First-principles data

compound; symmetry; method; calculated E_g^dir [eV]
In2SeS; P3m1, #156; HSE06@PBE; 1.188